Computed values

Crystal & Symmetry & Theory & Energy of cohesion [eV atom⁻¹] & observed \\
\hline
triclinic ordered In0.5Ga0.5SbO4 & P-1, triclinic & AFQMC & 4.487 & - \\
rhombohedral lithium gold hydride LiAuH2 & R-3m, rhombohedral & AFQMC & 2.731 & - \\
rhombohedral barium lead sulfide BaPbS2 & R-3m, rhombohedral & AFQMC & 4.330 & - \\
monoclinic ordered BSi1.5Ge0.5P & C2, monoclinic & AFQMC & 4.804 & - \\
fluorite cadmium(II) fluoride & Fm-3m, cubic & AFQMC & 3.432 & cohesive energy 3.32 eV per atom (heats of formation) \\
tetragonal germanium(IV) sulfide (GeS2) & P4_2/nmc, tetragonal & AFQMC & 3.737 & GeS2 (phase not stated): cohesive energy 3.63 eV per atom (heats of formation) \\
orthorhombic magnesium cadmium oxide Mg2CdO3 & Immm, orthorhombic & AFQMC & 4.455 & - \\
orthorhombic Li3ClBr2 & Imm2, orthorhombic & AFQMC & 3.411 & - \\